We ran r2SCAN on Os4LaB4 (P42/n) and found that its B 2p electron count per atom (filled states) is 2.5 and its mean energy of the filled boron 2p states measured from the Fermi level is -4.68 eV.
When CmTa2O7 (C2/m) is calculated with r2SCAN, the O 2p electron count per atom (filled states) is 4.8 and the mean energy of the filled oxygen 2p states measured from the Fermi level is -2.73 eV.
When Ca2CoIr (R3m) is calculated with r2SCAN+rVV10, the Co 3d electron count per atom (filled states) is 7.8, the mean energy of the filled cobalt 3d states measured from the Fermi level is -2.61 eV, the Ir 5d electron count per atom (filled states) is 8.4 and the mean energy of the filled iridium 5d states measured from the Fermi level is -2.89 eV.
We ran r2SCAN+rVV10 on CoIrTe4 (P2/m) and found that its Co 3d electron count per atom (filled states) is 8.0, its mean energy of the filled cobalt 3d states measured from the Fermi level is -1.54 eV, its Ir 5d electron count per atom (filled states) is 8.1, its mean energy of the filled iridium 5d states measured from the Fermi level is -2.84 eV, its Te 5s electron count per atom (filled states) is 1.9 and its mean energy of the filled tellurium 5s states measured from the Fermi level is -11.58 eV.